{"compound": "GeBi2Se4", "space_group": "Cm", "method": "r²SCAN+rVV10", "lattice constant a [Å]": 7.055, "lattice constant b [Å]": 4.072, "lattice constant c [Å]": 13.53, "density [g/cm³]": 7.000, "mean distance to the nearest neighbour [Å]": 2.818, "mean distance from Bi to its 6 nearest neighbours [Å]": 2.957}
{"compound": "coesite (SiO2)", "space_group": "C2/c", "system": "Be substituting for Si (site 2 of 2), 1 in 8", "method": "HSE", "lattice constant a [Å]": 7.149, "lattice constant b [Å]": 12.50, "lattice constant c [Å]": 7.151, "mean distance from the doped site to its 4 nearest neighbours [Å]": 1.579, "change in volume per atom [%]": 0.486}
{"compound": "Sr-Au-Ga compound SrAu6Ga2", "space_group": "C2/m, #12", "method": "r²SCAN", "lattice constant a [Å]": 9.982, "lattice constant b [Å]": 6.980, "lattice constant c [Å]": 5.378}
{"compound": "CdZn5S6", "space_group": "R3", "system": "Cl substituting for S (site 4 of 4), 1 in 12", "method": "r²SCAN", "lattice constant a [Å]": 6.788, "mean distance from the doped site to its 4 nearest neighbours [Å]": 2.602, "change in volume per atom [%]": 3.253}
{"compound": "Hf2GaN (hafnium gallium nitride)", "space_group": "R-3m, #166", "system": "Hf-site Zr (Zr(Hf)), 1 in 14", "method": "r²SCAN", "lattice constant a [Å]": 3.206, "lattice constant c [Å]": 20.77, "mean distance from the doped site to its 3 nearest neighbours [Å]": 2.331, "change in volume per atom [%]": 0.303}
{"compound": "TiCu6Al6", "space_group": "C2/m", "method": "r²SCAN", "lattice constant a [Å]": 9.733, "lattice constant b [Å]": 8.448, "lattice constant c [Å]": 4.972}
{"compound": "Ti-Co-Pt-Cu compound TiCoPtCu", "space_group": "Pmmm, #47", "system": "Cu-site Li (Li(Cu)), 1 in 8", "method": "GGA-PBEsol", "lattice constant a [Å]": 3.494, "lattice constant b [Å]": 3.710, "lattice constant c [Å]": 3.914, "mean distance from the doped site to its 12 nearest neighbours [Å]": 2.625, "change in volume per atom [%]": -0.088}
{"compound": "Co-Ag compound CoAg", "space_group": "P-3m1, #164", "system": "Ag-site Au (Au(Ag)) (site 3 of 3), 16.7% Au", "method": "GGA-PBEsol", "lattice constant a [Å]": 2.686, "lattice constant c [Å]": 26.34, "mean distance from the doped site to its 12 nearest neighbours [Å]": 2.771, "change in volume per atom [%]": 0.585}
{"compound": "GeSi5", "space_group": "C2, #5", "system": "Ge-site Bi (Bi(Ge)), 1 in 8", "method": "r²SCAN", "lattice constant a [Å]": 12.31, "lattice constant b [Å]": 5.482, "lattice constant c [Å]": 7.783, "mean distance from the doped site to its 4 nearest neighbours [Å]": 2.649, "change in volume per atom [%]": 1.211}
{"compound": "Y6ScAlN8", "space_group": "P2/m", "method": "r²SCAN", "lattice constant a [Å]": 5.856, "lattice constant b [Å]": 3.361, "lattice constant c [Å]": 11.11}
{"compound": "Ba-Cu-Ga compound Ba2CuGa7", "space_group": "Cmm2, #35", "method": "r²SCAN", "lattice constant a [Å]": 6.342, "lattice constant b [Å]": 6.349, "lattice constant c [Å]": 10.84}
{"compound": "Ta-Al compound Ta5Al3", "space_group": "Cmmm, #65", "system": "Ta-site Ti (Ti(Ta)) (site 1 of 3), 1 in 20", "method": "r²SCAN", "lattice constant a [Å]": 8.549, "lattice constant b [Å]": 8.664, "lattice constant c [Å]": 3.666, "mean distance from the doped site to its 12 nearest neighbours [Å]": 2.902, "change in volume per atom [%]": -0.242}